First-principles data

crystal & system & theory & remark & result \\
\hline
Zn-Mo co-doped h-BN-like GaN (37.5% Zn, 12.5% Mo of cation sites), constrained to be planar & stress-free, one quasi-random Ga24Zn18Mo6N48 cell & GGA-PBEsol & not checked against measurements; an electronic state is unsure & unit-cell parameter a 3.338 Å; c lattice parameter 4.754 Å \\
zinc blende Al0.67Sc0.33N with Mg on 4.17% of the cation sites and Hf on 4.17% of the cation sites & stress-free, one quasi-random Al28Sc16Hf2Mg2N48 cell & GGA-PBEsol & not checked against measurements & unit-cell parameter a 4.568 Å \\
rocksalt-structured ZnO with substitutional Mn at a cation fraction of 4.17% & stress-free, one quasi-random Zn46Mn2O48 cell & r2SCAN meta-GGA & not checked against measurements & unit-cell parameter a 4.274 Å \\
halite-structured Al₀.₆₇Sc₀.₃₃N with a cation-site Zn occupancy of 4.17% and an anion-site O occupancy of 4.17% & stress-free, one quasi-random Al30Sc16Zn2N46O2 cell & r2SCAN meta-GGA & not checked against measurements & unit-cell parameter a 4.230 Å \\
Sr-Si codoped zincblende AlN with 4.17% and 4.17% of the cations replaced, respectively & stress-free, one quasi-random Al44Sr2Si2N48 cell & r²SCAN+rVV10 & not checked against measurements & unit-cell parameter a 4.403 Å \\
rock salt Al0.67Sc0.33N with As on 8.33% of the anion sites & stress-free, one quasi-random Al32Sc16N44As4 cell & r²SCAN+rVV10 & not checked against measurements & unit-cell parameter a 4.351 Å \\
Be/Ti co-doped rocksalt AlN with 25% Be and 25% Ti on the cation sites & stress-free, one quasi-random Al24Be12Ti12N48 cell & GGA-PBEsol & not checked against measurements & unit-cell parameter a 4.071 Å \\
Ca/Zr co-doped SrTiO₃ perovskite (2 Ca replacing Sr and 2 Zr replacing Ti per 8 f.u.) & one quasi-random cell, stress-free, space group P1, pseudocubic axes a ≤ b ≤ c & r²SCAN+rVV10 & not checked against measurements & cell parameter a 3.923 Å; length of lattice vector b 3.924 Å; unit cell parameter c 3.964 Å; cell volume per formula unit 61.01 Å3 \\
Cd-substituted rocksalt MgO (4 Cd_Mg per 16-f.u. cell) & one quasi-random cell, stress-free, space group P1, pseudocubic axes a ≤ b ≤ c & r²SCAN+rVV10 & not checked against measurements & cell parameter a 4.340 Å; length of lattice vector b 4.340 Å; unit cell parameter c 4.350 Å; cell volume per formula unit 20.48 Å3; largest deviation of α, β or γ from 90° 0.4 degrees \\
wurtzite GaN co-doped with Li (8.33% of cation sites) and Ti (16.7% of cation sites) & stress-free, one quasi-random Ga36Ti8Li4N48 cell & HSE06 hybrid DFT & not checked against measurements & unit-cell parameter a 3.212 Å; c lattice parameter 5.155 Å \\
layered hexagonal (held flat) GaN with Li on 8.33% of the cation sites and Ta on 8.33% of the cation sites & stress-free, one quasi-random Ga40Li4Ta4N48 cell & r²SCAN+rVV10 & not checked against measurements & unit-cell parameter a 3.332 Å; c lattice parameter 4.659 Å \\
Zn-Ge codoped zincblende GaN with 4.17% and 4.17% of the cations replaced, respectively & stress-free, one quasi-random Ga44Zn2Ge2N48 cell & r2SCAN meta-GGA & not checked against measurements & unit-cell parameter a 4.501 Å \\